Calculated properties

According to PET-OMat-S+D3(BJ) (machine-learned potential), InGa3Te3Se [#156] (-1.5% (0001) biaxial strain) (remark: without LO-TO splitting) has a highest zone-center phonon of 282 cm⁻¹.
According to DFT (r2SCAN), In3GaP3As [#38] (+2% (001) biaxial strain) (remark: without LO-TO splitting) has a highest zone-center phonon of 327 cm⁻¹.